Simulation summary

crystal & symmetry & system & theory & result \\
\hline
MoCo3Al2 & P4/mmm & - & LDA & density of states within about 0.4 eV of the Fermi level 0.564 states/eV per atom \\
orthorhombic RuRh2NiAl4 & Amm2 & - & PBEsol & density of states within about 0.4 eV of the Fermi level 0.321 states/eV per atom \\
tetragonal Ru3CuAl4 & P4/mmm & zinc-for-aluminum substitution (ZnAl), x_Zn = 6.25% & r2SCAN & density of states within about 0.4 eV of the Fermi level 0.421 states/eV per atom \\
orthorhombic W2Si3Ge & Amm2 & - & LAK & density of states within about 0.4 eV of the Fermi level 0.307 states/eV per atom \\
monoclinic Ba3Zn4Ga2 & C2/m & germanium-for-gallium substitution (GeGa), x_Ge = 16.7% & r²SCAN+D3(BJ)+SOC & density of states within about 0.4 eV of the Fermi level 0.779 states/eV per atom \\
orthorhombic Hf5Co2Sb & Fmmm & - & r2SCAN & density of states within about 0.4 eV of the Fermi level 0.911 states/eV per atom \\
cubic Lu3TlC & Pm-3m & strontium-for-lutetium substitution (SrLu), 1-in-24 replacement & HSE06 & density of states within about 0.4 eV of the Fermi level 0.204 states/eV per atom \\
TiNbWAl5 & P4/mmm & Zn substituting for Al (next to 6 Al, 2 Nb, 2 Ti and 2 W), 1 in 20 & r²SCAN+SOC & density of states within about 0.4 eV of the Fermi level 0.472 states/eV per atom \\
tetragonal Hf4RhAu & P4/mmm & - & optPBE-vdW & density of states within about 0.4 eV of the Fermi level 0.611 states/eV per atom \\
tetragonal La2Ni4GeSi3 & P-4m2 & neutral silicon monovacancy (VSi) (5-fold site), 30 atoms per supercell & PBEsol & density of states within about 0.4 eV of the Fermi level 0.613 states/eV per atom \\
tetragonal CaZrCu2 & P4/mmm & neutral calcium-on-zirconium antisite defect (CaZr), 32 atoms per supercell & r2SCAN & density of states within about 0.4 eV of the Fermi level 0.700 states/eV per atom \\
tetragonal Ca5AuZn4 & P4/mmm & - & r2SCAN & density of states within about 0.4 eV of the Fermi level 0.634 states/eV per atom \\
VPd2Cu & Fmmm & - & PBEsol & density of states within about 0.4 eV of the Fermi level 0.788 states/eV per atom; largest spin moment on one atom 1.060 μB \\
rhombohedral Sc2AsSb & R-3m & germanium-for-antimony substitution (GeSb), 1-in-7 replacement & HSE06 & density of states within about 0.4 eV of the Fermi level 0.153 states/eV per atom \\
1T-palladium diselenide & - & neutral palladium monovacancy (VPd), 27 atoms per supercell & WC & density of states within about 0.4 eV of the Fermi level 0.471 states/eV per atom \\
trigonal Hf3Zr2Se6Te4 & P3m1 & - & LDA & density of states within about 0.4 eV of the Fermi level 0.259 states/eV per atom \\
orthorhombic TaMo2BC & Pmc21 & - & LDA & density of states within about 0.4 eV of the Fermi level 0.524 states/eV per atom \\
sudovikovite (platinum diselenide) & - & - & optB88-vdW & density of states within about 0.4 eV of the Fermi level 0.251 states/eV per atom \\
NbPtGe & Pnma & - & LDA & density of states within about 0.4 eV of the Fermi level 0.648 states/eV per atom \\
trigonal BaY2S3 & P-3m1 & tantalum-for-yttrium substitution (TaY), 1-in-8 replacement & vdW-DF-cx & density of states within about 0.4 eV of the Fermi level 0.387 states/eV per atom \\
monoclinic Nb5Al & C2/m & gallium-for-aluminum substitution (GaAl), 1-in-4 replacement & r2SCAN & density of states within about 0.4 eV of the Fermi level 0.889 states/eV per atom \\
Cu4Zn8Sn & C2/m & - & HISS & density of states within about 0.4 eV of the Fermi level 0.239 states/eV per atom \\
tetragonal Rb2TiF5 & P4/mmm & ruthenium-for-titanium substitution (RuTi), 1-in-4 replacement & WC & density of states within about 0.4 eV of the Fermi level 0.286 states/eV per atom; spin polarisation near the Fermi level 82.68 %; net spin moment of the cell 2.048 μB; largest spin moment on one atom 0.730 μB \\
tetragonal BaCaTa2O6 & P4/mmm & - & rev-vdW-DF2 & density of states within about 0.4 eV of the Fermi level 0.255 states/eV per atom \\
La2Rh3Au & R-3m & neutral Rh vacancy, 24-atom cell & LDA & density of states within about 0.4 eV of the Fermi level 0.704 states/eV per atom \\
monoclinic AgRhF5 & C2/c & - & PBEsol & density of states within about 0.4 eV of the Fermi level 0.693 states/eV per atom; spin polarisation near the Fermi level -33.79 %; largest spin moment on one atom 0.400 μB \\
trigonal Hf3VAl2C2 & P3m1 & - & PBEsol & density of states within about 0.4 eV of the Fermi level 0.445 states/eV per atom \\
triclinic Cu2GeSTeSe & P1 & - & r2SCAN & density of states within about 0.4 eV of the Fermi level 0.270 states/eV per atom; energy of mixing from Cu2GeSSe2 and Cu2GeSTe2 in the Imm2 structure 9.631 meV/atom \\
tetragonal Sc2In3 & P4/m & neutral indium-on-scandium antisite defect (InSc), 30 atoms per supercell & HSE06 & density of states within about 0.4 eV of the Fermi level 0.511 states/eV per atom \\
tetragonal Ti2Nb5Mo & I4/mmm & tantalum-for-niobium substitution (TaNb) (14-fold site), 1-in-20 replacement & PBEsol & density of states within about 0.4 eV of the Fermi level 1.440 states/eV per atom \\
orthorhombic Cu2HgSnSe2Te2 & Fmm2 & - & r2SCAN & density of states within about 0.4 eV of the Fermi level 0.165 states/eV per atom \\
Sc8As3PSe4 & R-3m & - & LDA & density of states within about 0.4 eV of the Fermi level 0.424 states/eV per atom \\